Computed values

compound & space group & case & method & remark & result \\
\hline
SrLaTe2 & P4/mmm & face: (0 0 1) & r²SCAN+rVV10 & - & weighted surface energy of the Wulff shape 0.52 J m⁻²; Wulff area fraction of the main facet family 66 %; flatness of the equilibrium crystal habit 1.01; elongation of the Wulff shape 1; formation energy E_f of 5 nm NPs -1.738 eV per atom; {001} Wulff area fraction 34 % \\
RbSc8Cl8 & R-3m & - & r²SCAN+rVV10 & - & weighted surface energy of the Wulff shape 0.36 J m⁻²; Wulff area fraction of the main facet family 47 %; flatness of the equilibrium crystal habit 2.31; elongation of the Wulff shape 1; formation energy E_f of 5 nm NPs -1.625 eV per atom \\
Sc₄C₂SBr & No. 166 & - & DFT-r2SCAN & - & weighted surface energy of the Wulff shape 0.73 J m⁻²; Wulff area fraction of the main facet family 49 %; flatness of the equilibrium crystal habit 2.5; elongation of the Wulff shape 1; sphericity (Wulff construction) 0.75; formation energy E_f of 5 nm NPs -1.270 eV per atom \\
Ca₂₀PbHgSn₆As₆Se₁₈ & No. 162 & - & r²SCAN+rVV10 & - & weighted surface energy of the Wulff shape 0.37 J m⁻²; Wulff area fraction of the main facet family 51 %; flatness of the equilibrium crystal habit 2.83; elongation of the Wulff shape 1; sphericity (Wulff construction) 0.71; formation energy E_f of 5 nm NPs -1.607 eV per atom \\
BaGeO₃ & No. 19 & - & DFT-r2SCAN & - & weighted surface energy of the Wulff shape 0.61 J m⁻²; Wulff area fraction of the main facet family 40 %; flatness of the equilibrium crystal habit 1.55; elongation of the Wulff shape 1.03; sphericity (Wulff construction) 0.88; formation energy E_f of 5 nm NPs -2.398 eV per atom \\
Sr₇Sn₁₀As₁₂ & No. 10 & - & DFT-PBEsol & - & weighted surface energy of the Wulff shape 0.40 J m⁻²; elongation of the Wulff shape 1.01; formation energy E_f of 5 nm NPs -0.530 eV per atom \\
CdTe₂ & No. 205 & - & r²SCAN+rVV10 & - & weighted surface energy of the Wulff shape 0.38 J m⁻²; Wulff area fraction of the main facet family 62 %; flatness of the equilibrium crystal habit 1; elongation of the Wulff shape 1; sphericity (Wulff construction) 0.92; formation energy E_f of 5 nm NPs -0.210 eV per atom \\
Hf₃Si₄Se₂ & No. 139 & - & r²SCAN+rVV10 & - & weighted surface energy of the Wulff shape 0.76 J m⁻²; Wulff area fraction of the main facet family 70 %; flatness of the equilibrium crystal habit 4.49; elongation of the Wulff shape 1; sphericity (Wulff construction) 0.64; formation energy E_f of 5 nm NPs -0.733 eV per atom \\
Sr₄Sb₆O₁₉ & No. 197 & face: (3 2 1) & r²SCAN+rVV10 & with most of the surface rearranged & weighted surface energy of the Wulff shape 1.46 J m⁻²; flatness of the equilibrium crystal habit 1; elongation of the Wulff shape 1; sphericity (Wulff construction) 0.96; formation energy E_f of 5 nm NPs -2.047 eV per atom \\
Sr₃BiAs₃ & No. 198 & - & r²SCAN+rVV10 & - & weighted surface energy of the Wulff shape 0.74 J m⁻²; flatness of the equilibrium crystal habit 1; elongation of the Wulff shape 1; sphericity (Wulff construction) 0.95; formation energy E_f of 5 nm NPs -0.932 eV per atom \\
BaAg & No. 63 & - & r²SCAN+rVV10 & - & weighted surface energy of the Wulff shape 0.53 J m⁻²; Wulff area fraction of the main facet family 40 %; flatness of the equilibrium crystal habit 1.3; elongation of the Wulff shape 1.01; sphericity (Wulff construction) 0.91; formation energy E_f of 5 nm NPs -0.082 eV per atom \\
KLiY2Ge2S6 & P-1 & - & r²SCAN+rVV10 & - & weighted surface energy of the Wulff shape 0.42 J m⁻²; Wulff area fraction of the main facet family 33 %; flatness of the equilibrium crystal habit 1.82; elongation of the Wulff shape 1.05; sphericity (Wulff construction) 0.86; formation energy E_f of 5 nm NPs -1.388 eV per atom \\
BiVO₄ & No. 11 & - & DFT-r2SCAN & - & weighted surface energy of the Wulff shape 0.41 J m⁻²; Wulff area fraction of the main facet family 36 %; flatness of the equilibrium crystal habit 1.08; elongation of the Wulff shape 1.25; sphericity (Wulff construction) 0.85; formation energy E_f of 5 nm NPs -2.044 eV per atom \\
Ru₁₀Ir₁₇ & No. 216 & - & DFT-PBEsol & - & weighted surface energy of the Wulff shape 2.75 J m⁻²; flatness of the equilibrium crystal habit 1; elongation of the Wulff shape 1; formation energy E_f of 5 nm NPs 0.302 eV per atom \\
Ba3IrO6 & R-3c & - & DFT-r2SCAN & - & weighted surface energy of the Wulff shape 0.71 J m⁻²; Wulff area fraction of the main facet family 52 %; flatness of the equilibrium crystal habit 1.18; elongation of the Wulff shape 1; sphericity (Wulff construction) 0.92; formation energy E_f of 5 nm NPs -2.125 eV per atom \\
Ir & No. 164 & - & DFT-r2SCAN & - & weighted surface energy of the Wulff shape 2.60 J m⁻²; flatness of the equilibrium crystal habit 1.08; elongation of the Wulff shape 1; sphericity (Wulff construction) 0.91; formation energy E_f of 5 nm NPs 0.318 eV per atom \\